Simulation summary

- Fe1 Ge2 Ti1 (P4/nmm, tetragonal): DFT (r2SCAN) 4p orbital population per Ge atom (occupied states) 3.0, occupied Ge 4p band centre relative to E_F -3.55 eV
- Ge2 La1 Pd5 Sr1 (P4/mmm, tetragonal): DFT (r2SCAN) 4s orbital population per Ge atom (occupied states) 1.3, occupied Ge 4s band centre relative to E_F -9.22 eV, 4p orbital population per Ge atom (occupied states) 2.9, occupied Ge 4p band centre relative to E_F -3.25 eV